Calculations on one impact of a neutral 50 eV Ar atom on Si(100)-(2×1) with Cl-saturated dimers (1 Cl on each dimer Si) (incident at 75° from the normal, on a line that passes 0.97 Å from Cl 1.9 Å above the top and 0.70 Å from Cl 1.9 Å above the top, slab at 0 K, depths below the host's highest atom, negative above it) with r2SCAN molecular dynamics (remark: one trajectory, not a mean) yield a kinetic energy of the projectile at t = 118.4 fs of 44.45 eV. With LAK on r2SCAN geometries, we obtain for an In atom (bonded to 6 O; 3.60 Å from the defect) at interstitial H (charge -1; as a hydroxyl; nearest metals Zn at 2.4 Å, Ga at 2.9 Å, In at 2.9 Å, In at 2.9 Å and In at 3.0 Å) in amorphous mixed oxide of indium, gallium and zinc in the atomic proportions 2:1:1 (remark: such values missed their lab check, which had only other elements; a learned potential made the glass; it may ionize in a larger cell; metals trap two of the electrons, and in HSE06 such forms are almost never as stable as charge +1) a ¹¹⁵In quadrupole coupling C_Q (eQV_zz/h) of 221 MHz. With r²SCAN, we obtain for O2 Si1 in P3121 (α-quartz phase, (0001) biaxial tension with equal in-plane strains, zero out-of-plane normal stress) an average biaxial true stress at 6.2% equibiaxial strain of 4.95 GPa, an average biaxial true stress at 6.5% equibiaxial strain of 5.32 GPa, an average biaxial true stress at 7% equibiaxial strain of 6.01 GPa, an average biaxial true stress at 8% equibiaxial strain of 7.48 GPa, an average biaxial true stress at 10% equibiaxial strain of 10.4 GPa and an average biaxial true stress at 12% equibiaxial strain of 13.3 GPa. With r2SCAN+rVV10, we obtain for the reaction B2H6 → B2H5* + H* on p(2×2) asymmetric-dimer structure of clean Si0.5Ge0.5(100) (simulation cell cross-section 1.22 nm²) (remark: one random arrangement of the alloy; other bonds change too) a bond distance of the new B-Ge bond in the final state of 2.06 Å and a bond distance of the new H-Si bond in the final state of 1.50 Å. With RPBE ΔSCF on r2SCAN+rVV10 geometries, we obtain for a Hf atom (bonded to 4 N) of gaseous tetrakis(diethylamido)hafnium (Hf(NEt2)4) (isolated molecular species) (remark: its lab check passed, but lacked some of these elements; less sure for a transition metal in a compound) a Hf 4f7/2 core-level shift with respect to Hf bound to 4 Cl atoms in gaseous HfCl4 of -4.07 eV. With rev-vdW-DF2, we obtain for fcc Ir in Fm-3m a highest phonon wavenumber, LO-TO splitting not included of 191 1/cm, a ZPE of 0.026 eV/atom and a molar vibrational entropy at 298 K (per mole of formula units) of 36.4 J/(mol K). Calculations on an O atom (bonded to 3 In; to 4 In without the defect; 3.29 Å from the defect) at an O vacancy holding two H (charge 0; as two H on metals; the missing O was bonded to 2 In and 2 Zn; nearest metals In at 2.0 Å, Zn at 2.2 Å, In at 2.3 Å, Zn at 2.5 Å and Zn at 3.5 Å) in reduced-density amorphous InGaZnO4 (ρ = 5.53 g cm⁻³) with r²SCAN (remark: not checked against measurements; a learned potential made the glass; with the core hole its sign may differ) yield an initial-state chemical shift of the O 1s binding energy from its mean in the defect-free film of -0.46 eV and an initial-state contribution to the O 1s binding energy shift, referenced to the same atom with no defect present of 0.00 eV. With B2GP-PLYP-D3(BJ)//ωB97X-D3(BJ), we obtain for the gas-phase dissociative electron attachment e⁻ + RuI(CO)2 → Ru(CO)2 + I⁻ (remark: not checked against measurements) a thermochemical threshold at 0 K of -0.24 eV. With optB88-vdW//rev-vdW-DF2, we obtain for the dissociation of adsorbed CH3CH2CH3 into adsorbed CH3CH2CH2 and H on Mo(111) (remark: not checked against measurements) a Δ_rE for separately adsorbed species of -0.29 eV. Calculations on the H-N pair (H_i–N_O) in hafnon (HfSiO4) (q = 0) with r²SCAN (remark: such values missed their lab check, which had only other elements; the frozen core may make Hf's shifts 10 to 20% too large) yield an initial-state Hf 4f BE shift vs. pristine bulk (one atom, 2.2 Å from defect center) of -0.17 eV, an initial-state Hf 4f BE shift vs. pristine bulk (one atom, 2.4 Å from defect center) of -0.16 eV and an initial-state Hf 4f BE shift vs. pristine bulk (one atom, 4.7 Å from defect center) of -0.08 eV. Calculations on the reaction Si-N + HF → Si-F + H-N of one molecule with one Si-N bond in hydrogenated amorphous silicon nitride (SiN:H) with 20% H (modelled as Si44N62H26) (at one 1.76 Å bond picked as typical, with the attacked Si bonded to 4 N, and the leaving N to 3 Si at angles of 120° and 122° to the bond) with r2SCAN+rVV10 (remark: this method missed its lab check on reaction energies; the glass is a bond-switching model; other bonds change too; the attacked bond doesn't fully break) yield a ΔE_rxn (vs. free molecule + empty glass, negative = favourable) of 0.48 eV. Calculations on SiH2Br2_ads → SiH2Br_ads + Br_ads on silicon-terminated tetragonal MoSi2(112) with RPBE//rev-vdW-DF2 (remark: the reactant is unbound in this method, so this means little) yield an energy barrier for the surface reaction from the adsorbed initial state of 0.31 eV. Calculations on the band of the Al-N stretch of NH2 bonded to Al (mixed with the motion of the slab's own bonds; 2 modes per cell) at the reacting site before the step N-H* + HfCl4 → N-HfCl3* + HCl on AlN(10-10) fully covered with Al–NH2 and N–H groups (one adsorbate per top-layer Al or N) (supercell cross-section 0.9 nm²) with HSE06-D3(BJ) (remark: not checked against measurements) yield an infrared band strength per cell for out-of-plane polarisation of 0.5 km/mol. With PBEsol ΔSCF on r2SCAN+rVV10 geometries, we obtain for a surface Hf atom (bonded to 6 O, and to F of the adsorbate; 1.9 Å below the adsorbate-free surface's top heavy atom) beside intact adsorbed CHF3 on hydroxylated (-111) surface of monoclinic HfO2 with 2.3 terminal and 2.3 bridging OH groups per nm² (surface concentration Γ = 0.76 nm⁻²) (remark: its lab check passed, but had no case like this; less sure for a transition metal in a compound) a Hf 4f7/2 core-level shift with respect to the substrate line of 0.24 eV. Calculations on a Zn atom (bonded to 4 O; 2.59 Å from the defect) at interstitial H (charge -1; as a hydroxyl; nearest metals Zn at 2.6 Å, In at 2.7 Å, In at 2.8 Å, In at 3.0 Å and Ga at 3.2 Å) in amorphous mixed oxide of indium, gallium and zinc in the atomic proportions 2:2:1 with HSE06 on r2SCAN geometries (remark: such values missed their lab check; a learned potential made the glass; metals trap two of the electrons, and in HSE06 such forms are almost never as stable as charge +1; includes a lasting rearrangement of the glass) yield a nuclear quadrupole coupling constant C_Q of ⁶⁷Zn of -28.6 MHz. With r²SCAN, we obtain for a Zn atom (bonded to 5 O; 3.15 Å from the defect) at an O vacancy holding one H (charge -1; as H on metal; the missing O was bonded to 1 In, 1 Ga and 1 Zn; nearest metals Ga at 2.0 Å, In at 2.1 Å, Zn at 2.4 Å, In at 3.2 Å and Zn at 3.5 Å) in amorphous mixed oxide of indium, gallium and zinc in the atomic proportions 1:1:4 (remark: not checked against measurements; a learned potential made the glass; it may ionize in a larger cell; metals trap two of the electrons, and in HSE06 such forms are almost never as stable as charge +1; without the cell's charged background, about 0.2 eV higher per unit of positive charge; with the core hole its sign may differ) an initial-state chemical shift of the Zn 1s binding energy from its mean in the defect-free film of -0.14 eV and an initial-state contribution to the Zn 1s binding energy shift, referenced to the same atom with no defect present of -0.05 eV. With scalar-relativistic r2SCAN, we obtain for an isolated neutral S–Cr atom pair (lowest-energy state found, with respect to the isolated atoms) (remark: not checked against measurements) an interatomic potential at 0.5 Å of 803.5 eV, an interatomic potential at 0.6 Å of 473.5 eV, an interatomic potential at 0.7 Å of 290.3 eV, an interatomic potential at 0.8 Å of 173.7 eV, an interatomic potential at 0.9 Å of 103.7 eV and an interatomic potential at 1 Å of 63.83 eV. Calculations on the reaction Si-N + CH3OH → Si-OCH3 + H-N of one molecule with one Si-N bond in hydrogenated amorphous silicon carbonitride (SiCN:H) with 39% H (modelled as Si36N22C28H54) (at one 1.75 Å bond picked for a low transition state, with the attacked Si bonded to 1 H and 3 N, and the leaving N to 3 Si at angles of 113° and 122° to the bond) with r2SCAN+rVV10 (remark: barely checked against measurements; the glass is a bond-switching model; probably about 0.2 eV too low, to judge by coupled cluster on molecules; the highest of 2 saddles) yield a reaction barrier measured from the free molecule and the empty glass of 0.36 eV and an activation energy relative to the molecule's lowest-energy state next to the bond of 0.95 eV. Calculations on rock-salt ScSe (r²SCAN geometry) with r2SCAN + Boltzmann transport with a constant mean free path (remark: this method missed its lab check; the lattice has imaginary phonons at 295 K in one or more functionals) yield an apparent carrier conc. n_Hall at 295 K (from magnitude of avg. R_H) of 3.12 ×10²² cm⁻³ and a Hall mobility at 295 K divided by the mean free path in nm of 2.09 cm² V⁻¹ s⁻¹. With r²SCAN, we obtain for O migration by the interstitial mechanism in Mo3Si in Pm-3n (remark: not checked against measurements) a 3D migration energy barrier E_m without zero-point correction of 0.87 eV and a zero-point-corrected energy barrier to three-dimensional migration of 0.84 eV. Calculations on the pre-abstraction complex for RuCl2(CO)3 + SiH3 → RuCl(CO)3 + SiH3Cl (gas phase) (spin multiplicity 2) with PW6B95-D3(BJ)//ωB97X-D3(BJ) (remark: not checked against measurements) yield a H − H(separated reactants) at 298 K of -109.7 kJ/mol. Calculations on Cr incorporated on the Te sublattice (Cr_Te) in alpha-TeO2 in P41212 (using elemental reference phases for the atomic chemical potentials) with HSE (remark: a hybrid suits this metal reservoir poorly; not checked against measurements) yield an energy of formation for net charge -2 with the electron chemical potential at the VBM of 2.68 eV. With HSE06 on r2SCAN geometries, we obtain for Hf-substituted beta-Ga2O3 (C2/m, Ga-site fraction 2.5%, dopant concentration 9.5×10²⁰ cm⁻³) (periodic neutral impurity centers, 6 O in the first coordination shell, pristine r2SCAN lattice vectors, non-SOC calculation) (remark: not checked against measurements) an impurity scattering potential for electrons (rms matrix element times cell volume) at q = 0.67 Å⁻¹ and 1.19 eV from the conduction band edge of 15 eV Å³. Calculations on gaseous Htriaz (name: 1,3-diisopropyltriazene) with binary-encounter-Bethe (BEB) theory on Hartree-Fock orbitals with an ωB97M-V threshold (remark: not checked against measurements) yield a total ionization cross section at an incident electron energy of 10 eV of 0.212 Å², a total ionization cross section at an incident electron energy of 12 eV of 0.655 Å², a total ionization cross section at an incident electron energy of 15 eV of 2.02 Å², a total ionization cross section at an incident electron energy of 20 eV of 6.34 Å², a total ionization cross section at an incident electron energy of 30 eV of 13.3 Å² and a total ionization cross section at an incident electron energy of 50 eV of 19.5 Å².